DFT results

Calculations on WIr2Ni [I4/mmm] with vdW-DF2 yield a formation energy from the elements of -0.24 eV atom⁻¹.
Calculations on As$_{4}$Ca$_{2}$SrTl$_{2}$ [C2/m, No. 12] with DFT (PBEsol) yield a formation energy from the elements of -0.62 eV atom⁻¹.
Calculations on SrCa2LaNi [P4/mmm] with vdW-DF-cx yield a lowest zone-centre optic mode frequency (negative when imaginary) of 56.81 cm⁻¹.
With HSE06 hybrid DFT, we obtain for MgTl2SiTe4 [I-42m, #121] (-3% axial strain in the [100] direction) a calculated minimum direct band gap of 1.149 eV, a strain energy per atom of 2.379 meV/atom and a stress along the uniaxial loading direction (positive for tension) of -0.805 GPa.